{"formula": "orthorhombic V₆MoMn₅", "sg": "Immm", "xc": "DFT (r2SCAN)", "net spin moment [Bohr magnetons per atom]": 0.1}
{"formula": "triclinic C₁₄H₈N₂O₆U", "sg": "P1̄", "xc": "r2SCAN+rVV10", "net spin moment [Bohr magnetons per atom]": 0.0}
{"formula": "monoclinic La₈CoNi₂Ir", "sg": "P2/m", "xc": "DFT (r2SCAN)", "net spin moment [Bohr magnetons per atom]": 0.0}
{"formula": "rhombohedral UHI₂", "sg": "R3m", "xc": "r2SCAN+rVV10", "net spin moment [Bohr magnetons per atom]": 0.0}
{"formula": "tetragonal ScZrZn₂", "sg": "P4/mmm", "xc": "DFT (r2SCAN)", "net spin moment [Bohr magnetons per atom]": 0.1}
{"formula": "tetragonal La₅GeSi₂", "sg": "I4/mcm", "xc": "DFT (r2SCAN)", "net spin moment [Bohr magnetons per atom]": 0.1}
{"formula": "tetragonal CsTi₂OSe₂", "sg": "P4/mmm", "xc": "DFT (r2SCAN)", "net spin moment [Bohr magnetons per atom]": 0.0}
{"formula": "tetragonal Cr₃Ni₁₂Ga", "sg": "P4/mmm", "xc": "DFT (r2SCAN)", "net spin moment [Bohr magnetons per atom]": 0.4}